FeSnAs (iron tin arsenide) (space group #31), (100) face, 6.0 Å slab by DFT-PBEsol (remark: doubtful) -> calculated band gap 0.00 eV
AlIn2Ga5As8 (aluminum indium gallium arsenide) (space group #119) by r2SCAN+D3(BJ)-ATM -> volume 23.9 A^3/atom